{"formula": "In2ScTiO6", "sg": "I4/m", "xc": "PBE", "DOS(E_F) [states/eV per atom]": 0.247}
{"formula": "TaMoC2", "sg": "R-3m", "xc": "AM05", "DOS(E_F) [states/eV per atom]": 0.429, "mean Fermi speed [10⁵ m/s]": 6.214}
{"formula": "CSi9", "sg": "R3m", "xc": "PBE", "DOS(E_F) [states/eV per atom]": 0.040}
{"formula": "Sc2TiAlO6", "sg": "P4/mmm", "xc": "PBEsol", "DOS(E_F) [states/eV per atom]": 0.345}